SrCuSn2 [Cmcm] was studied in DFT-r2SCAN, where its root-mean-square Fermi speed ⟨v_F²⟩^(1/2) equals 7.99 10⁵ m/s, its ωp,a equals 5.48 eV, its ωp (E ∥ b) equals 2.32 eV and its plasma frequency along the c axis equals 5.38 eV.
Mg2RuSn [F-43m] was studied in DFT-r2SCAN, where its root-mean-square Fermi speed ⟨v_F²⟩^(1/2) equals 5.74 10⁵ m/s.
Au2HPd3 [Imm2, no. 44] was studied in DFT-r2SCAN, where its root-mean-square Fermi speed ⟨v_F²⟩^(1/2) equals 7.81 10⁵ m/s, its ωp,a equals 6.24 eV, its ωp (E ∥ b) equals 5.16 eV and its plasma frequency along the c axis equals 5.49 eV.
Within DFT-r2SCAN, C3Hf8N4 [C2/m, no. 12] is found to have a root-mean-square Fermi speed ⟨v_F²⟩^(1/2) of 6.39 10⁵ m/s, an ωp,a of 4.01 eV, an ωp (E ∥ b) of 3.82 eV and a plasma frequency along the c axis of 3.70 eV.
As4Ba3O12 [Im-3m, no. 229] was studied in DFT-r2SCAN, where its root-mean-square Fermi speed ⟨v_F²⟩^(1/2) equals 9.27 10⁵ m/s, its ωp,a equals 3.62 eV, its ωp (E ∥ b) equals 3.62 eV and its plasma frequency along the c axis equals 3.62 eV.
Cu2PTi [I4_1/amd, no. 141] was studied in DFT-r2SCAN, where its root-mean-square Fermi speed ⟨v_F²⟩^(1/2) equals 3.06 10⁵ m/s, its ωp,a equals 3.31 eV, its ωp (E ∥ b) equals 3.31 eV and its plasma frequency along the c axis equals 2.71 eV.
LiSe5Sn4 [I4/m, no. 87] was studied in DFT-r2SCAN, where its root-mean-square Fermi speed ⟨v_F²⟩^(1/2) equals 5.84 10⁵ m/s.
Within DFT-r2SCAN, Ag3Sc2 [I4/mmm, no. 139] is found to have a root-mean-square Fermi speed ⟨v_F²⟩^(1/2) of 4.58 10⁵ m/s, an ωp,a of 4.30 eV, an ωp (E ∥ b) of 4.30 eV and a plasma frequency along the c axis of 4.09 eV.
PtY4Zn [F-43m, no. 216] was studied in DFT-r2SCAN, where its root-mean-square Fermi speed ⟨v_F²⟩^(1/2) equals 1.62 10⁵ m/s, its ωp,a equals 1.51 eV, its ωp (E ∥ b) equals 1.51 eV and its plasma frequency along the c axis equals 1.51 eV.
S4SiY5 [I4/m, no. 87] was studied in DFT-r2SCAN, where its root-mean-square Fermi speed ⟨v_F²⟩^(1/2) equals 7.70 10⁵ m/s, its ωp,a equals 4.62 eV, its ωp (E ∥ b) equals 4.62 eV and its plasma frequency along the c axis equals 5.28 eV.
LiPtPb4 [I4/mcm] was studied in DFT-r2SCAN, where its root-mean-square Fermi speed ⟨v_F²⟩^(1/2) equals 7.70 10⁵ m/s, its ωp,a equals 3.84 eV, its ωp (E ∥ b) equals 3.84 eV and its plasma frequency along the c axis equals 5.98 eV.
Ca2Rh3In [R-3m] was studied in DFT-r2SCAN, where its root-mean-square Fermi speed ⟨v_F²⟩^(1/2) equals 4.61 10⁵ m/s, its ωp,a equals 3.62 eV, its ωp (E ∥ b) equals 3.62 eV and its plasma frequency along the c axis equals 4.24 eV.